According to DD-r2SCAN, the P_{C}–N_{C} complex in 4H-SiC in P6_3mc (ground-state structure at each charge state q) (remark: the pair may not be bound; not checked against measurements) has a relaxation volume (charge +2, Fermi level at the valence band top) of 8.9 Å³, a relaxation volume (charge +2, Fermi level at the conduction band bottom) of 9.9 Å³, a slope of the formation energy with tensile biaxial strain in the (001) plane (charge +2, Fermi level at the valence band top) of -313 meV/% and a slope of the formation energy with tensile strain under uniaxial stress along [100] (charge +2, Fermi level at the valence band top) of -125 meV/%. At the r2SCAN meta-GGA level, Lu on Hf's site next to Ta on Hf's site in monoclinic HfO2 in P21/c (in its lowest form at each charge) (remark: not checked against measurements) shows a relaxation volume (charge 0) of 1.3 Å³, a slope of the formation energy with tensile biaxial strain in the (001) plane (charge 0) of -19 meV/% and a slope of the formation energy with tensile strain under uniaxial stress along [100] (charge 0) of -8 meV/%.